Simulation summary

When the point defect Zn_Ge in argutite (GeO₂) (charge -1, spin 1/2, about D2h symmetry, nucleus: O with 2 Ge at 1.80 Å and 1 Zn at 2.02 Å, 2.02 Å from the atom with the most spin, mean of 2 alike) is calculated with r2SCAN on HSE06 geometries, the quadrupole coupling eQVzz/h of ¹⁷O is 6.87 MHz and the net spin on the atom (in its Voronoi cell) is -0.003 electrons.

When the etch step (*Ge)2(*GeH)Ge• + FNO(g) → (*Ge)2(*GeH)GeF + NO(g) (the dangling bond taking F from FNO) on dimerized Ge(100)-(2×1) with one terminal Ge-H bond per dimer atom (supercell cross-section 1.28 nm²) is calculated with r2SCAN+rVV10 (remark: not checked against measurements), the reaction energy (from the separated reactants to the separated products) is -1.92 eV, the reaction energy (from the separated reactants to the adsorbed products, before desorption) is -2.17 eV and the desorption energy of the gaseous product is 0.25 eV.

We ran r2SCAN on HSE06 geometries on the point defect Ca_Ga in GaN (charge 0, spin 1/2, about Cs symmetry, nucleus: Ga with 4 N at 1.93 to 1.95 Å, 3.38 Å from the atom with the most spin) (remark: the isotropic part lacks core polarization; in a test radical the isotropic part was over 25% off the all-electron value) and found that its isotropic ⁶⁹Ga hyperfine coupling a is -16.5 MHz and its axial ⁶⁹Ga hyperfine coupling b (A∥ = a + 2b) is 0.57 MHz.

We ran r2SCAN+rVV10 on rocksalt-structured GaN with 25% of its cation sites taken by Mg and 8.33% by Mo (stress-free, Ga₃₂Mg₁₂Mo₄N₄₈ SQS supercell, one configuration) (remark: not checked against measurements) and found that its lattice constant a is 4.264 Å.

We ran PBEsol ΔSCF on r2SCAN+rVV10 geometries on an O atom (in CHCoO2; bonded to C and Co; one of 2 alike) of the adsorbed product of the step O-Co(C5H5)* + HCOOH → O-Co(O2CH)* + CpH (earlier: CoCp2 binds at O-H and loses Cp as CpH) on (101) surface of α-cristobalite SiO₂ with a single-silanol density of 4.9 nm⁻² (areal coverage of 0.61 per square nanometer) (remark: its lab check passed, but had no case like this; the product may have lower forms) and found that its core-level O 1s binding energy (from the vacuum level of the adsorbate-free surface, calibrated to one measured line) is 538.13 eV and its core-level O 1s binding-energy shift (relative to the substrate's own line) is 0.19 eV.

We ran RPBE + harmonic transition-state theory on rescaled r2SCAN geometries and vibrations on nitrogen interstitial migration in CoSi (P2₁3, cubic) (remark: not checked against measurements) and found that its log10 of the diffusivity in m²/s (100 °C) is -18.8, its log10 of the diffusivity in m²/s (400 °C) is -13.4, its log10 of the diffusivity in m²/s (800 °C) is -11.0, its activation energy of diffusion (Arrhenius slope at 400 °C) is 0.89 eV and its log10 of the diffusion prefactor D0 in m²/s (400 °C) is -6.8.

We ran rev-vdW-DF2 on adsorbed I atom on the Si-terminated (112) surface of tetragonal MoSi₂ carrying 4.0 preadsorbed PF₃ per nm² (cell cross-section 1.24 nm^2) (remark: the layer rearranges into a lower form than its reference; an adsorbed state may be short-lived; the layer has a lower arrangement that the search missed; the search may have missed a lower arrangement of the layer) and found that its net Bader charge on the adsorbate is -0.45 e, its work function change on adsorption is 0.27 eV and its highest harmonic wavenumber of the adsorbate is 121 cm-1.

When polar orthorhombic (Pca21) Hf0.5Zr0.5O2 with N on 3.12% of the anion sites and compensating vacancies on 1.56% of the O sites ((001) film at 0% biaxial strain, one quasi-random Hf16Zr16O61N2 cell, uniform polarization reversal through the tetragonal structure) is calculated with DFT (PBEsol) (remark: not checked against measurements; the tetragonal structure is distorted), the switching barrier is 51.8 meV per formula unit, the energy of the reversed state relative to the start, with the dopants left in place is 10.9 meV per formula unit and the spontaneous polarization (half the charge switched along c) is 50.2 μC/cm².

When AlI₃ on NiAl(110) (Al/Ni termination) precovered by N,N′-dimethylacetamidinate at 3.0 per nm² (1.64 nm² cell, Me-amd: N,N'-dimethylacetamidinate) is calculated with RPBE//rev-vdW-DF2 (remark: the same calculation in rev-vdW-DF2 missed its lab check on clean surfaces; a pose with a barely broken bond is lower; an adsorbed state may be short-lived; it may split as it lands), the adsorption energy (negative if bound) is 0.13 eV.

When the Mn solute atom at the (111) surface of Ir (Fm-3m, cubic) (unreconstructed stepped (332) surface, 12.5 Å wide terraces, close-packed B steps with triangular microfacets, one first-layer Ir at the step bottom replaced by Mn every 8.1 Å along the step) is calculated with DFT (PBEsol), the magnetic moment of Mn is 2.8 μB.

We ran DFT (PBEsol) on the band of the rock of CH3 bonded to C (mixed with the twist of CH2 bonded to C and two Rh; scissor of CH2 bonded to C and two Rh; the highest in wavenumber of 3 such; one mode per cell) at the reacting site before the step Et* + H* → C2H6 (earlier: C2H6 dissociates at a bond to H) on adsorbate-free Rh(111) (supercell cross-section 1.0 nm²) (remark: not checked against measurements) and found that its infrared intensity (per cell, field normal to the surface) is 1.8 km/mol.

When SiH₃CH₃* → SiH₂CH₃* + H* on Si-terminated C54-TiSi₂(111) with preadsorbed N(CH₃)₂ at 3.7 nm⁻² (cell cross-section 1.36 nm^2) is calculated with optB88-vdW//rev-vdW-DF2 (remark: the same calculation in rev-vdW-DF2 missed its lab check on clean surfaces' barriers; the barrier may be too high, as the path starts above the reactants' lowest state; the layer rearranges into a higher form than its reference, and a lower one may exist; it binds differently on the clean surface; the clean surface's value is doubtful), the energy of the transition state less that on the clean surface, both relative to the gas is 0.69 eV.

When the reaction Cu(cod)* → Cu* + cod* on Al/Cu-terminated η2-CuAl(001) (axes b < c < a) (cod: 1,5-cyclooctadiene) is calculated with harmonic transition-state theory on rev-vdW-DF2 (remark: this method missed its lab check on barriers), the log10 of the forward rate constant in s⁻¹ (200 °C) is 3.1, the log10 of the forward rate constant in s⁻¹ (300 °C) is 4.8, the log10 of the forward rate constant in s⁻¹ (400 °C) is 6.1 and the log10 of the backward rate constant in s⁻¹ (300 °C, per site at unit coverages) is 5.9.

We ran r2SCAN+rVV10 on a C atom (in C8H13Pt; bonded to 3 H and C) of the adsorbed product of the step Pt(MeCp)Me3 → Pt(MeCp)Me2* + Me* on adsorbate-free Cu(111) (areal coverage of 1.14 per square nanometer) (remark: the product may have lower forms) and found that its bond length C-H is 1.09 Å, its bond length C-C is 1.49 Å and its height above the adsorbate-free surface's top heavy atom is 4.2 Å.

We ran DFT (PBEsol) on wurtzite Zn0.67Mg0.33O with Si on 2.08% of the cation sites and compensating vacancies on 2.08% of the cation sites (stress-free, one quasi-random Zn30Mg16SiO48 cell, uniform polarization reversal through the layered hexagonal structure) (remark: the same calculation in r2SCAN+rVV10 missed its lab check; real films switch at far lower fields) and found that its intrinsic coercive field from the path's steepest slope (forward) is 11.7 MV/cm and its intrinsic coercive field from the path's steepest slope (backward) is 10.7 MV/cm.

We ran r2SCAN with a full core hole on an O atom (neighbours Zn at 1.93 Å (which has 4 O), Zn at 1.95 Å (4 O), Zn at 2.17 Å (4 O), In at 2.20 Å (5 O); 2.61 Å from the defect) at an O vacancy (charge +2; the missing O was bonded to 1 In and 3 Zn; nearest metals In at 1.9 Å, Zn at 2.2 Å, Zn at 2.6 Å, Zn at 3.0 Å and Zn at 3.3 Å) in non-crystalline In-Zn oxide of metal composition In:Zn = 1:1 (broadening = 1 eV, energy calibrated to expt. ZnO peak) (remark: not checked against measurements; a learned potential made the glass; includes a lasting rearrangement of the glass) and found that its peak cross-section of the O K-edge absorption (1st of 4 peaks) is 1.17 Mb, its peak cross-section of the O K-edge absorption (2nd of 4 peaks) is 0.76 Mb, its peak cross-section of the O K-edge absorption (3rd of 4 peaks) is 0.42 Mb and its peak cross-section of the O K-edge absorption (4th of 4 peaks) is 0.48 Mb.

When CuAl₂ (θ phase) (211) twin boundary with Ni on Al sites (0.74 nm² per solute atom) is calculated with DFT (PBEsol) (remark: not checked against measurements), the Rice-Wang change in the work of separation per solute atom (negative if embrittling) (solute at its most stable site on either fracture surface) is 0.08 eV.

When F at the symmetric tilt GB in hcp Ru with boundary plane (10-13) and tilt axis [1-210] (substitutional at Ru site, 1.5 solute atoms/nm²) is calculated with LAK + Landauer transport (remark: the same calculation in r2SCAN missed its lab check on pure metals' clean boundaries; may not be converged), the specific resistance added to the clean boundary's is 0.103 fΩ m², the specific resistance is 0.421 fΩ m², the mean electron reflection probability is 42.8 % and the Landauer conductance per area is 1.015 ×10¹⁵ S/m².

We ran ωB97M-V/SMD//B3LYP-D4 with 12 explicit outer waters on the [Zr(C₆H₅O)(OH)(H₂O)₆]2+ cation in aqueous media (dodecahedral, singlet, ligand bound by 1 phenolic O; ligand, in any protonation state: phenolate) and found that its total intrinsic atomic orbital charge on the outer waters is 0.58 e.

When disorder due to antisite defects in CoAl (Pm-3m, cubic) (degree of long-range order 0.51 on a scale from 0 (random) to 1 (ordered), ferromagnetic initial guess) is calculated with LDA on PBEsol geometries (remark: a cell changed shape, which a film might not allow), the density of states at the Fermi level is 0.86 states/(eV atom) and the energy above the perfect crystal is 0.335 eV/atom.

We ran r2SCAN on r2SCAN+rVV10 geometries on a C atom (bonded to 3 H and N; one of 2 alike) of intact adsorbed HNMe2 on clean anatase TiO₂(101) (areal coverage of 0.86 per square nanometer) and found that its Bader charge of C (ground state) is 0.37 e, its Bader charge of C (with the core hole, counting its charge) is -0.79 e and its adsorbate's gain of Bader electrons with the core hole (which overstates the charge transfer) is 0.12.

We ran PBEsol ΔSCF on HSE06 geometries on a Ga atom (bonded to 4 O at 1.82 to 1.95 Å; 3.2 Å from the defect's centre; 3.3 Å into the amorphous InGaZnO4 from the interface) at an O vacancy with 2 N in place of 2 O beside it (charge +2; 1.1 Å into the amorphous InGaZnO4 from the interface) in a stack of amorphous SiO2 on amorphous InGaZnO4 (remark: atoms' shifts narrowly missed their lab check; one small model of the interface; includes a wider rearrangement of the stack; an unsure alignment) and found that its core-level Ga 2p binding-energy shift (relative to the same atom without the defect) is 0.72 eV, its initial-state part of the Ga 2p shift (relative to the same atom without the defect) is 0.79 eV and its final-state (screening) part of the Ga 2p shift (relative to the same atom without the defect) is -0.07 eV.

We ran HSE06 on r2SCAN geometries on a Ga atom (bonded to 4 O; 3.40 Å from the defect) at an O vacancy holding one H (charge -1; as H on metal; the missing O was bonded to 2 In, 1 Ga and 1 Zn; nearest metals In at 1.7 Å, Ga at 1.8 Å, Zn at 2.3 Å, In at 2.5 Å and Zn at 3.8 Å) in amorphous In-Ga-Zn oxide (In:Ga:Zn = 4:1:1) (remark: such values missed their lab check; a learned potential made the glass; metals trap two of the electrons, and in HSE06 such forms are almost never as stable as charge +1) and found that its quadrupole coupling C_Q of ⁷¹Ga is 19.9 MHz.

When the band of the antisymmetric deformation of CH3 bonded to N (4 modes per cell) at the reacting site after the step N-Hf(NH2)(NMe2)2* + NH3 → N-Hf(NH2)2(NMe2)* + HNMe2 (earlier: Hf(NMe2)4 binds at N-H and loses NMe2 as HNMe2, then NH3 replaces the grafted group's NMe2 with NH2, releasing HNMe2) on (0001)-oriented β-Si₃N₄ with 6.0 NH₂ and 6.0 NH surface species per nm² (supercell cross-section 1.5 nm²) is calculated with rev-vdW-DF2 (remark: such values missed their lab check in r2SCAN+rVV10; the product may have lower forms), the harmonic wavenumber (intensity-weighted mean) is 1426 cm-1.

We ran PBEsol ΔSCF on r2SCAN+rVV10 geometries on a surface Al atom (bonded to 3 O, and to Cl of the adsorbate; 0.4 Å above the adsorbate-free surface's top heavy atom; Al-O 1.72 to 1.75 Å, Al-adsorbate Cl 2.28 Å; one of 3 alike) beside the adsorbed product of the step SiCl3* → SiCl2* + Cl* (earlier: Si2Cl6 dissociates at its bond to SiCl3; SiCl3 = trichlorosilyl) on clean α-Al₂O₃(0001) surface (areal coverage of 0.73 per square nanometer) (remark: its lab check passed, but had no case like this; its calibration, in a metal, may not carry over; the product may have lower forms) and found that its core-level Al 2p3/2 binding energy (from the vacuum level of the adsorbate-free surface, calibrated to one measured line) is 78.32 eV.

We ran r2SCAN+rVV10//rev-vdW-DF2 on the MoO₂(CH₃)I + H → MoO₂I + CH₄ reaction with all species adsorbed on Mo(111) (remark: this method puts whole depositions too far uphill; a pose with a barely broken bond is lower) and found that its reaction energy (each species adsorbed separately) is 0.15 eV.

When gaseous AuF3 (name: gold trifluoride) is calculated with G0W0@ωB97X-D3(BJ)//ωB97X-D3(BJ) (remark: not checked against measurements), the binding energy of occupied level 7 (counted from the highest, with levels of like energy grouped) is 17.0 eV, the binding energy of occupied level 8 (counted from the highest, with levels of like energy grouped) is 17.6 eV, the binding energy of occupied level 9 (counted from the highest, with levels of like energy grouped) is 18.0 eV, the binding energy of occupied level 10 (counted from the highest, with levels of like energy grouped) is 18.3 eV, the binding energy of occupied level 11 (counted from the highest, with levels of like energy grouped) is 35.8 eV and the binding energy of occupied level 12 (counted from the highest, with levels of like energy grouped) is 36.6 eV.

We ran r2SCAN meta-GGA on the V_Al–O complex in V₂AlC (P6₃/mmc, hexagonal) (relative to the vacancy-free host, O adjacent to 2 Al and 2 V, H₂O as O source and H₂ as by-product, pure Al as reservoir for the removed Al) (remark: not checked against measurements) and found that its solution energy (without zero-point energy) is 1.78 eV and its solution energy (with zero-point energy) is 1.57 eV.

When the gas-phase dissociative ionization e⁻ + SiCl(NMe2)3 → SiCl(NMe2)2 + NMe2⁺ (rearranged) + 2 e⁻ is calculated with r2SCAN-D4//ωB97X-D3(BJ) (remark: not checked against measurements), the thermochemical threshold energy at 0 K is 9.79 eV.

We ran ωB97M-V//r2SCAN+rVV10 on the reaction NH2* → NH2(g) (desorption of a radical) at a surface C atom on otherwise H-terminated diamond (111) surface (C-H at a neighbouring site, 0.88 nm² periodic surface cell) (remark: not checked against measurements) and found that its desorption energy is 4.03 eV.

When an intermediate of the gas-phase oxidative addition Rh(MeCp) + PH3 → RhH(MeCp)(PH2) (S = 1, with both the original and the newly formed bonds) is calculated with r2SCAN-D4//ωB97X-D3(BJ) (remark: not checked against measurements), the enthalpy at 298 K relative to the separated reactants is -161.8 kJ/mol.

When (Ca, Hf) co-doped layered hexagonal AlN with 8.33% Ca and 8.33% Hf on the cation sites, layers held flat (+1% biaxial strain relative to the wurtzite phase's (0001) plane, one Al₄₀Ca₄Hf₄N₄₈ SQS cell) is calculated with r2SCAN+rVV10, the mean Bader charge of Al is 2.52 e, the mean Bader charge of Ca is 1.36 e, the mean Bader charge of Hf is 2.34 e and the mean Bader charge of N is -2.40 e.